When IrMnTe4 (#10) is calculated with DFT (r2SCAN), the calculated density is 8.18 g/cm3, the energy above the convex hull of competing phases is 102 meV/atom, the cohesive energy Ec is 3.54 eV per atom and the DOS at the Fermi level is 0.49 per eV per atom. We ran DFT (r2SCAN) on Be4HfN4 (#13) and found that its calculated density is 5.83 g/cm3, its energy above the convex hull of competing phases is 134 meV/atom and its cohesive energy Ec is 5.78 eV per atom. When KO2Sc9Zr4 (#187) is calculated with DFT (r2SCAN), the calculated density is 4.01 g/cm3, the energy above the convex hull of competing phases is 88 meV/atom, the cohesive energy Ec is 4.82 eV per atom and the DOS at the Fermi level is 0.64 per eV per atom. We ran r²SCANh on Ag15CuTa15NbO48 (P1) and found that its calculated density is 9.07 g/cm3. When NaSe2Si (#2) is calculated with r²SCAN+rVV10, the calculated density is 3.33 g/cm3, the energy above the convex hull of competing phases is 2 meV/atom and the cohesive energy Ec is 3.70 eV per atom. We ran DFT (r2SCAN) on Ir2La3 (#166) and found that its calculated density is 8.40 g/cm3, its energy above the convex hull of competing phases is 44 meV/atom, its cohesive energy Ec is 5.90 eV per atom and its DOS at the Fermi level is 0.66 per eV per atom. When CuGaO2 (P-4m2) is calculated with DFT (r2SCAN), the calculated density is 5.86 g/cm3, the energy above the convex hull of competing phases is 194 meV/atom and the cohesive energy Ec is 4.42 eV per atom. As measured, CuGaO2 (R-3m) has a density of 6.034 g/cm³ (X-ray). We ran r²SCAN+rVV10 on ordered ZnSn0.5Ge0.5N2 (#33) and found that its calculated density is 6.40 g/cm3 and its cohesive energy Ec is 4.02 eV per atom. When CrNi2 (#12) is calculated with DFT (r2SCAN), the calculated density is 8.27 g/cm3, the energy above the convex hull of competing phases is 131 meV/atom, the cohesive energy Ec is 4.11 eV per atom and the DOS at the Fermi level is 0.85 per eV per atom. When Mn2SiW (#225) is calculated with r²SCAN+rVV10, the calculated density is 11.32 g/cm3, the energy above the convex hull of competing phases is 112 meV/atom, the cohesive energy Ec is 5.20 eV per atom and the DOS at the Fermi level is 0.25 per eV per atom. When Cs2CuNbTe4 (#70) is calculated with r²SCAN+rVV10, the calculated density is 5.00 g/cm3, the energy above the convex hull of competing phases is 5 meV/atom and the cohesive energy Ec is 3.63 eV per atom. When Sc3HfHgB7 (P-31m) is calculated with DFT (r2SCAN), the calculated density is 7.14 g/cm3, the energy above the convex hull of competing phases is 19 meV/atom, the cohesive energy Ec is 6.05 eV per atom and the DOS at the Fermi level is 0.31 per eV per atom. When Cs2Cu6Sc5Sn6 (#156) is calculated with r²SCAN+rVV10, the calculated density is 5.54 g/cm3, the energy above the convex hull of competing phases is 47 meV/atom, the cohesive energy Ec is 4.08 eV per atom and the DOS at the Fermi level is 0.26 per eV per atom. When CdHf4N3Zn (#186) is calculated with DFT (r2SCAN), the calculated density is 11.94 g/cm3, the energy above the convex hull of competing phases is 129 meV/atom, the cohesive energy Ec is 5.93 eV per atom and the DOS at the Fermi level is 0.33 per eV per atom. We ran DFT (r2SCAN) on TiNb3C4 (Cmmm) and found that its calculated density is 7.08 g/cm3, its energy above the convex hull of competing phases is 1 meV/atom, its cohesive energy Ec is 7.55 eV per atom and its DOS at the Fermi level is 0.36 per eV per atom. When O6Si2Sn (#2) is calculated with r²SCAN+rVV10, the calculated density is 3.96 g/cm3, the energy above the convex hull of competing phases is 117 meV/atom and the cohesive energy Ec is 5.93 eV per atom.